Computed values

Pd7B3 (P6_3mc), neutral V_{B}, 40-atom cell, Pd-rich by HSE (remark: doubtful: it includes the strain energy of another functional's geometry) → E_f -0.40 eV
CaMg2Au2 (P4/mmm), neutral V_{Ca}, 30-atom cell, from the pure elements by optPBE-vdW (remark: doubtful: it includes the strain energy of another functional's geometry) → E_f 2.76 eV
Ta2Nb3VC3 (P3m1), neutral V vacancy, 36-atom cell, from the pure elements by r2SCAN-L (remark: doubtful: it includes the strain energy of another functional's geometry) → E_f 4.33 eV
NaAlP2S6 (Fdd2), neutral Li interstitial, 40-atom cell, from the pure elements by GGA-PBEsol → E_f -0.47 eV
W2AgCuAl8 (P312), neutral W vacancy (next to 9 Al and 3 Cu), 36-atom cell, from the pure elements by HSE (remark: doubtful: it includes the strain energy of another functional's geometry) → E_f 1.14 eV
Ti6Sn2O (Fm-3m), neutral V_{O}, 36-atom cell, from the pure elements by HSE (remark: doubtful: it includes the strain energy of another functional's geometry) → E_f 4.32 eV
Zr5Al2Sb (Fmmm), neutral V_{Zr} (14-fold site), 32-atom cell, from the pure elements by DFT-LDA (remark: doubtful: it includes the strain energy of another functional's geometry) → E_f 2.82 eV
Pt5Ag3 (Cmmm), neutral V_{Pt} (site 3 of 3), 32-atom cell, Pt-rich by r2SCAN+SOC (remark: doubtful: it includes the strain energy of another functional's geometry) → E_f 0.98 eV
HfMoN2 (P-6m2), neutral B_{i}, 32-atom cell, from the pure elements by MACE-MPA-0 (machine-learned potential) → E_f -0.51 eV
Pt2BiSe3 (R-3m), neutral V_{Bi}, 48-atom cell, from the pure elements by DFT-LDA (remark: doubtful: it includes the strain energy of another functional's geometry) → E_f 0.45 eV
Co5Pt6Ni (Immm), neutral V_{Pt} (next to 6 Co, 2 Ni and 4 Pt), 36-atom cell, from the pure elements by MACE-MPA-0 (machine-learned potential) → E_f 1.94 eV
Sc14HfTi (Amm2), neutral Hf interstitial, 32-atom cell, from the pure elements by GGA-PBEsol → E_f 1.93 eV
InGaF6 (P-31c), neutral Ga-on-In antisite, 48-atom cell, from the pure elements by r2SCAN+D3(BJ)-ATM (remark: doubtful: it includes the strain energy of another functional's geometry) → E_f -0.04 eV
RbAgI2 (I-4m2), neutral V_{Rb}, 36-atom cell, from the pure elements by r2SCAN+rVV10 → E_f 3.95 eV
CsTiO6I (P312), neutral O_{i}, 27-atom cell, from the pure elements by HSE (remark: doubtful: it includes the strain energy of another functional's geometry) → E_f 1.17 eV
Co5Cu3 (Fmm2), neutral V_{Co} (next to 8 Co and 4 Cu), 32-atom cell, Co-rich by PET-OMat-S (machine-learned potential) → E_f 1.47 eV
Sr2IrPt3Al4 (P-4m2), neutral Ir interstitial, 30-atom cell, from the pure elements by GGA-PBEsol (remark: doubtful: a label or description may not fit the structure that was computed) → E_f 1.98 eV
InAl3P3As (R3m), neutral In_{P} (next to 1 Al and 3 In), 32-atom cell, from the pure elements by HSE (remark: doubtful: it includes the strain energy of another functional's geometry) → E_f 3.35 eV
Zr2PtGa3 (P6_3/mmc), neutral Ga_{Pt}, 36-atom cell, from the pure elements by GGA-PBEsol → E_f 1.26 eV
CaNi4Al8 (C2/m), neutral V_{Al} (14-fold site), 26-atom cell, from the pure elements by MACE-MPA-0 (machine-learned potential) → E_f 1.59 eV
CoPt6Sn (P4/mmm), neutral V_{Pt} (next to 2 Co, 8 Pt and 2 Sn), 32-atom cell, from the pure elements by r²SCAN → E_f 0.95 eV
Ga6P4AsSb (Pm), neutral P_{Ga} (site 1 of 6), 24-atom cell, from the pure elements by r2SCAN+D4+SOC (remark: doubtful) → E_f 2.78 eV
Ba3InS4Cl (I4/mcm), neutral Li_{i}, 36-atom cell, from the pure elements by r²SCAN → E_f 0.67 eV
CaRhCu4 (F-43m), neutral V_{Rh}, 24-atom cell, from the pure elements by r²SCAN → E_f 0.91 eV
Bi3PS3 (P21/m), neutral P vacancy, 28-atom cell, from the pure elements by r2SCAN-L (remark: doubtful: it includes the strain energy of another functional's geometry) → E_f 1.34 eV
TaTi5C4Si2 (P-3m1), neutral Ta vacancy, 48-atom cell, from the pure elements by r²SCAN → E_f 5.70 eV
Sc6Sn2O (P-3m1), neutral Sc_{Sn}, 27-atom cell, from the pure elements by GGA-PBEsol → E_f 2.39 eV
NbWO4 (I41md), neutral W vacancy, 36-atom cell, from the pure elements by r²SCAN → E_f 1.01 eV
GaAl6P4As3 (R3m), neutral As vacancy (site 2 of 3), 42-atom cell, from the pure elements by r2SCAN+D4 → E_f 4.48 eV
Pb4Sn2S3Se3 (Pmm2), neutral V_{Pb} (site 2 of 4), 24-atom cell, from the pure elements by r2SCAN+rVV10+SOC (remark: doubtful: it includes the strain energy of another functional's geometry) → E_f 1.58 eV
HgZn6Te7 (P1), neutral V_{Te} (site 5 of 7), 28-atom cell, from the pure elements by r2SCAN+D3(BJ)-ATM → E_f 3.44 eV
La2VPt3Si4 (P-4m2), neutral Si_{Pt} (5-fold site), 30-atom cell, from the pure elements by r2SCAN+rVV10 (remark: doubtful: it includes the strain energy of another functional's geometry) → E_f 1.73 eV